First-principles data

Within HSE, the Sr₆GeN₂ (110) surface (C2/m) (film thickness 9.5 Å) is found to have a work function of 2.4 eV. A W atom occupying a Ta lattice site in HfZrTa₂Ge₂ (I4mm) (1/10 substitution) was studied in rev-vdW-DF2 (remark: doubtful: it includes the strain energy of another functional's geometry), where its substitutional energy equals 0.3 eV. AgCdPS4 (C2) was studied in r²SCAN, where its me* equals 0.29 m₀. the Mg₆MnGa₂ (101̄0) surface (P6̄2m) (film thickness 13.9 Å) was studied in DFT-LDA (remark: not the ground state), where its D(E) averaged from about 0.2 eV below to about 0.2 eV above EF equals 0.682 states/eV per atom and its largest local spin magnetic moment μ_spin equals 3.417 μB. ZrTa₇Co₂Ni₂ (Cmm2) was studied in r²SCAN, where its ΔEf equals -0.2 eV/atom. Ta6Mo5Co (Immm) was studied in MACE-MPA-0 (machine-learned potential), where its Voigt–Reuss–Hill shear modulus equals 96.58 GPa, its VRH-averaged elastic modulus E equals 258.6 GPa, its ν_VRH equals 0.339, its longitudinal sound speed in the polycrystalline material equals 5.391 km/s, its transverse sound velocity vt of the polycrystalline aggregate equals 2.663 km/s and its θD from the mean sound velocity equals 349.6 K. Within r²SCAN, a neutral N vacancy (site 1 of 3) in PbN₃Cl (P2₁/m) (40-atom simulation cell, with respect to the elemental phases) is found to have a ΔEf of 0.2 eV. Within r²SCAN, the V₄Au₂CN (101̄0) surface (P3̄m1) (film thickness 5.0 Å) (remark: doubtful) is found to have a work function of 3.7 eV. Within DFT-LDA, a nanosheet of ZrSnTe₄ (P2/m) (1-layer) is found to have a ΔEf of -0.4 eV/atom. Cd substituting for Au in RbKAuAs (Ama2) (1 in 8) was studied in r²SCAN+rVV10 (remark: doubtful), where its total spin moment per cell equals 0.250 μB and its largest local spin magnetic moment μ_spin equals 0.013 μB. Within r²SCAN+rVV10, NbW₃Co₈ (P4̄m2) is found to have a calculated E_gap of 0.0 eV. Within r²SCAN+SOC, Sc₂WBiO₈ (Cmmm) is found to have a D(E) averaged from about 0.4 eV below to about 0.4 eV above EF of 0.111 states/eV per atom. A Hf atom occupying a Ba lattice site in BaLaSi₂ (P2₁/m) (1/8 substitution) was studied in HSE, where its substitutional energy equals 1.5 eV. Within r²SCAN+SOC, Mo substituting for Co in Co2AlSi2 (P-3m1) (16.7% Mo) is found to have a D(E) averaged from about 0.4 eV below to about 0.4 eV above EF of 0.488 states/eV per atom. Within r²SCAN, a Sb atom occupying an As lattice site in RuAsP (P2/m) (1/8 substitution) is found to have a substitutional energy of 1.0 eV. the PtAu₄Ag (110) surface (Cmc2₁) (film thickness 8.4 Å) was studied in HSE, where its work function equals 5.0 eV. Within vdW-DF2, Sb substituting for Te in Cd3HgSe2Te2 (Amm2) (1 in 8) (remark: doubtful: it includes the strain energy of another functional's geometry) is found to have a substitutional energy of 1.2 eV. the Ca₃RhCu (001) surface (Pmmn) (film thickness 19.4 Å) was studied in r²SCAN, where its surface energy σ equals 0.7 J m⁻². the CaRh₂B₂ (010) surface (Fddd) (film thickness 9.2 Å) was studied in DFT-LDA (remark: doubtful: it includes the strain energy of another functional's geometry), where its surface energy σ equals 2.1 J m⁻². Within PET-MAD-S 1.6 (machine-learned potential), Ir4Bi3SbSe4 (R3) is found to have a ΔEf of -0.4 eV/atom. Within GGA-PBEsol, Hf₄Ta₂NbC₇ (C2/m) is found to have a D(E) averaged from about 0.4 eV below to about 0.4 eV above EF of 0.255 states/eV per atom and an enthalpy of mixing ΔH_mix from the C2/m end members Hf₄Nb₃C₇ and Hf₄Ta₃C₇ of -0.932 meV per atom. the PdAl₃ (100) surface (Pnma) (film thickness 6.7 Å) was studied in GGA-PBEsol, where its work function equals 4.1 eV. Within r²SCAN, the Zr₂AuAg (110) surface (P4/mmm) (film thickness 8.6 Å) is found to have an average nearest-neighbour interatomic distance of 2.895 Å, a slab thickness between the outermost nuclei of 6.494 Å and a minimum distance between any two atoms of 2.867 Å. A La atom occupying a Ca lattice site in Ca₂RuZn₃ (R3̄m) (1/8 substitution) was studied in PBEsol+U, where its D(E) averaged from about 0.4 eV below to about 0.4 eV above EF equals 0.540 states/eV per atom. As measured, Bi2Te2Se (R-3m) has a band gap of 0.3 eV (n-type). Within DD-RSH-CAM+SOC, Si substituting for Te in tetradymite-type Bi2Te2Se (R-3m) (1 in 14) is found to have a calculated largest gap near EF of 0.543 eV. ZrCoGa (P6̄2m) was studied in DFT-LDA (remark: doubtful: it includes the strain energy of another functional's geometry), where its ΔEf equals -0.7 eV/atom. the HfRhNiZn (100) surface (I4̄m2) (film thickness 10.1 Å) was studied in HSE, where its work function equals 4.2 eV. Within r²SCAN+rVV10, Mn2Fe3Ga3 (Pmmm) is found to have a D(E) averaged from about 0.4 eV below to about 0.4 eV above EF of 0.548 states/eV per atom, a spin polarisation in the vicinity of the Fermi level of -28.11 % and a largest local spin magnetic moment μ_spin of 3.141 μB. Within r²SCAN, Bi substituting for Te (site 4 of 4) in Cd5HgS2Te4 (P3m1) (1 in 12) is found to have a unit-cell parameter a of 4.474 Å, a length of lattice vector c of 22.08 Å, a mean distance between the dopant and its 4 nearest neighbours of 2.813 Å and a volume change per atom of 0.120 %. The (010) surface of YNbO4 (P2/c) (16.2 Å film) was studied in HSEsol, where its EA equals 3.5 eV. The (110) surface of CoPt3 (P4/mmm) (3.8 Å film) was studied in DFT-LDA, where its work function equals 5.7 eV. Within GGA-PBEsol, the IrNi₅ (010) surface (Amm2) (film thickness 7.6 Å) is found to have a work function of 4.8 eV.